{"formula": "tetragonal In1 Lu1 N2", "sg": "P4/mmm, No. 123", "xc": "MACE-MPA-0 (machine-learned potential)", "elastic stiffness coefficient c44 [GPa]": 113.3, "ν (Hill average)": 0.217, "longitudinal sound velocity vl (polycrystalline) [km/s]": 5.840, "transverse acoustic velocity vT in polycrystalline form [km/s]": 3.510, "Debye temperature ΘD from the average sound velocity [K]": 491.2}
{"formula": "trigonal Mo1 N2 Zr1", "sg": "P-3m1, No. 164", "xc": "SevenNet-l3i5 (machine-learned potential)", "elastic stiffness coefficient c44 [GPa]": 110.3, "ν (Hill average)": 0.380, "longitudinal sound velocity vl (polycrystalline) [km/s]": 7.586, "transverse acoustic velocity vT in polycrystalline form [km/s]": 3.343, "Debye temperature ΘD from the average sound velocity [K]": 499.1}
{"formula": "trigonal Al1 Ga2 P2 Sb1", "sg": "P3m1, No. 156", "case": "keeping the Ga2AlAs2Sb lattice", "xc": "PET-MAD-S 1.6 (machine-learned potential)", "elastic stiffness coefficient c44 [GPa]": 35.36, "ν (Hill average)": 0.193, "longitudinal sound velocity vl (polycrystalline) [km/s]": 5.037, "transverse acoustic velocity vT in polycrystalline form [km/s]": 3.107, "Debye temperature ΘD from the average sound velocity [K]": 349.8}
{"formula": "hexagonal Sc1 Ti6 V1", "sg": "P-6m2, No. 187", "xc": "PET-OMAD-S (machine-learned potential)", "elastic stiffness coefficient c44 [GPa]": 40.05}
{"formula": "O3-lithium titanium disulfide", "xc": "PET-OMat-S (machine-learned potential)", "elastic stiffness coefficient c44 [GPa]": 33.43, "ν (Hill average)": 0.238, "longitudinal sound velocity vl (polycrystalline) [km/s]": 6.147, "transverse acoustic velocity vT in polycrystalline form [km/s]": 3.606, "Debye temperature ΘD from the average sound velocity [K]": 471.6}
{"formula": "tetragonal Co3 Fe2 Ni3", "sg": "P4mm, No. 99", "xc": "PET-OMat-S (machine-learned potential)", "elastic stiffness coefficient c44 [GPa]": 130.5, "ν (Hill average)": 0.286, "longitudinal sound velocity vl (polycrystalline) [km/s]": 5.727, "transverse acoustic velocity vT in polycrystalline form [km/s]": 3.135, "Debye temperature ΘD from the average sound velocity [K]": 467.9}
{"formula": "tetragonal Al2 As1 Bi1", "sg": "P-4m2, No. 115", "xc": "LDA", "elastic stiffness coefficient c44 [GPa]": 39.24, "ν (Hill average)": 0.274, "longitudinal sound velocity vl (polycrystalline) [km/s]": 4.335, "transverse acoustic velocity vT in polycrystalline form [km/s]": 2.420, "Debye temperature ΘD from the average sound velocity [K]": 268.0}
{"formula": "L12 Ag3Au", "sg": "Pm-3m, No. 221", "case": "keeping the Ag3In lattice", "xc": "PBE", "elastic stiffness coefficient c44 [GPa]": 29.14, "ν (Hill average)": 0.361, "longitudinal sound velocity vl (polycrystalline) [km/s]": 2.912, "transverse acoustic velocity vT in polycrystalline form [km/s]": 1.359, "Debye temperature ΘD from the average sound velocity [K]": 170.7}
{"formula": "tetragonal Ca1 P1 S1 Y1", "sg": "P4/mmm, No. 123", "xc": "SevenNet-0 (machine-learned potential)", "elastic stiffness coefficient c44 [GPa]": 32.80}
{"formula": "tetragonal F1 N2 Rb1 W1", "sg": "P4/mmm, No. 123", "xc": "PET-MAD-S 1.6 (machine-learned potential)", "elastic stiffness coefficient c44 [GPa]": 87.89, "ν (Hill average)": 0.198, "longitudinal sound velocity vl (polycrystalline) [km/s]": 6.261, "transverse acoustic velocity vT in polycrystalline form [km/s]": 3.841, "Debye temperature ΘD from the average sound velocity [K]": 529.3}
{"formula": "trigonal As1 Ga3 P1 Sb1", "sg": "P3m1, No. 156", "xc": "PBEsol", "remark": "doubtful", "elastic stiffness coefficient c44 [GPa]": 34.06, "ν (Hill average)": 0.262, "estimated Vickers hardness (empirical correlation) [GPa]": 5.559, "longitudinal sound velocity vl (polycrystalline) [km/s]": 4.733, "transverse acoustic velocity vT in polycrystalline form [km/s]": 2.687, "Debye temperature ΘD from the average sound velocity [K]": 309.6}
{"formula": "Pd", "sg": "Fm-3m", "xc": "PBE", "elastic stiffness coefficient c44 [GPa]": 63.26, "measured": "C44 = 71.6 GPa (fcc)"}
{"formula": "tetragonal La1 Na1 O6 Ta2", "sg": "P4/mmm, No. 123", "xc": "SevenNet-l3i5 (machine-learned potential)", "elastic stiffness coefficient c44 [GPa]": 31.08}
{"formula": "Li3Ge", "sg": "Fm-3m", "xc": "r²SCAN+D3(BJ)", "elastic stiffness coefficient c44 [GPa]": 49.09, "ν (Hill average)": 0.200}
{"formula": "rhombohedral thallium gallium telluride (TlGaTe2)", "sg": "R-3m, No. 166", "xc": "PET-OMat-S (machine-learned potential)", "elastic stiffness coefficient c44 [GPa]": 9.83, "ν (Hill average)": 0.382, "longitudinal sound velocity vl (polycrystalline) [km/s]": 2.347, "transverse acoustic velocity vT in polycrystalline form [km/s]": 1.026, "Debye temperature ΘD from the average sound velocity [K]": 110.6, "measured": "TlGaTe2 (TlSe type, I4/mcm): Debye temperature = 155 K"}
{"formula": "trigonal Hg2 S1 Se1", "sg": "P3m1, No. 156", "xc": "PBEsol+D3", "remark": "doubtful", "elastic stiffness coefficient c44 [GPa]": 8.55, "ν (Hill average)": 0.436, "longitudinal sound velocity vl (polycrystalline) [km/s]": 3.001, "transverse acoustic velocity vT in polycrystalline form [km/s]": 1.010, "Debye temperature ΘD from the average sound velocity [K]": 114.2}